Calculated properties

When zinc-blende SiGe is calculated with DFT (PBEsol), the computed E_g^dir is 1.546 eV.

When tetragonal KIn2CP [P4mm] (under biaxial strain of -2.25% in the (110) plane, other dimensions fixed) is calculated with DFT (PBE) (remark: doubtful), the average DOS within approximately ±0.2 eV of the Fermi level is 0.134 states/eV per atom.

We ran DFT (r2SCAN) on monoclinic CdHfO3 (cadmium hafnate) [C2/m] and found that its m_e* is 0.42 mₑ.

When rhombohedral Ti3MoCo8 [R3m] is calculated with revPBE (remark: doubtful: it includes the strain energy of another functional's geometry), the E_form is -0.15 eV atom⁻¹.

When HfMoSi [Pnma] (+6.75% shear strain between [010] and [001]) is calculated with WC, the average DOS within approximately ±0.4 eV of the Fermi level is 0.432 states/eV per atom.

We ran PET-MAD-S 1.6 (machine-learned potential) on cubic scandium nitride (ε_biax = -0.75% in the (001) plane) and found that its minimum optical phonon frequency ω_min at the Γ point (imaginary modes negative) is 355.4 cm⁻¹.

We ran DFT (PBEsol) on rhombohedral Sc2InGaSe6 [R3] and found that its hole effective mass m_h* harmonically averaged over directions is 0.763 mₑ, its Voigt–Reuss–Hill shear modulus is 22.27 GPa, its Young's modulus (Voigt–Reuss–Hill average) is 60.34 GPa, its second-order elastic constant C11 is 102.8 GPa and its second-order elastic constant C12 is 59.24 GPa.

When cubic MoPdSi [F-43m] is calculated with MACE-MPA-0 (machine-learned potential), the E_form is 0.12 eV atom⁻¹.